First-principles data

crystal  case  method  remark  result
Ir_4 on clean IrO$_2$(110)  unreacted with the surface  RPBE  the same calculation in r2SCAN+rVV10 missed its lab check; may include a change of the surface itself; the thin slab distorts  energy of the heaped or upright form less the flat-lying form 0.25 eV
amorphous InGaZnO4 with 6.9 OH per nm²  reaction O-SnMe3* + H2O → O-SnMe2(OH)* + CH4 (co-reactant's ligand exchange; following O-H* + SnMe4 → O-SnMe3* + CH4; the grafted Sn is bonded to one O of the surface), 1.16 nm² cell  transition-state theory on RPBE//r2SCAN+rVV10  r2SCAN+rVV10 missed its lab check on barriers; a lower path may exist; one patch of a glass that a learned potential made  base-10 logarithm of the per-site rate (s⁻¹, per free site) of barrier crossing from the gas at 1 Torr and 100 °C -10.3; base-10 logarithm of the per-site rate (s⁻¹, per free site) of barrier crossing from the gas at 1 Torr and 200 °C -7.8; base-10 logarithm of the per-site rate (s⁻¹, per free site) of barrier crossing from the gas at 1 Torr and 300 °C -6.1; base-10 logarithm of the per-site rate (s⁻¹, per free site) of barrier crossing from the gas at 1 Torr and 400 °C -4.9